Calculated properties

According to r2SCAN+rVV10, TiNb2TaC4 in P2/m (+3.6% strain applied along the [010] axis) has a DOS near EF (about ±0.2 eV) of 0.338 states/eV per atom, a strain energy per atom of 21.09 meV atom⁻¹ and a σ (uniaxial, tension positive) of 16.53 GPa.

In experiments on SiC (R3m), a = 3.08, c = 83.1 Å (33R). In experiments on SiC (moissanite, P63mc), the density is 3.22 g/cm³ (single crystal). At the DFT (PBEsol) level, 39R-SiC in R3m shows an a-axis lattice constant of 3.079 Å, a unit cell dimension c of 98.16 Å, a mass density of 3.223 g/cm3, an average nearest-neighbour interatomic distance of 1.885 Å, a shortest C nearest-neighbour distance of 1.884 Å and a distance from C to its farthest first-shell neighbor of 1.893 Å.

According to rigid-ion Morse (force field), SnGe2O6 in C2 has an incompressibility of 9 GPa.

According to AM05, ZrW2TaSi4 in Pm has a V/N of 15 Å³/atom.

At the GW (G₀W₀@PBE) level, YSeH in P-6m2 (under uniaxial strain of +2.4% in the [11-20] direction, other dimensions fixed) shows a theoretical energy band gap of 2.3 eV.

According to r2SCAN meta-GGA, TiNb3O8 in Immm has a V/N of 11 Å³/atom.

At the WC level, Co7Ni in Pmm2 ((001) plane strained biaxially by +1.5%, remaining dimensions unchanged) shows a DOS near EF (about ±0.2 eV) of 0.889 states/eV per atom, a near-EF spin polarization of -63.50 % and a maximum site-projected spin moment of 1.706 Bohr magnetons.

According to LDA+SOC, an isolated sheet of MoReS4 (both in-plane lattice constants changed by +0.8%) (remark: doubtful: the average over energy may be far from the value at the Fermi level itself, and can even change the other way) has a DOS near EF (about ±0.2 eV) of 0.573 states/eV per atom.